DFT results

SiHMe3 adsorbed on TiN(111), with a full layer of O in the places of the next N, non-dissociative adsorption, θ = 1.08 nm⁻² by r2SCAN+rVV10 (remark: an idealized termination) => shortest nonbonded H···Ti distance between adsorbate H and surface Ti 3.47 angstrom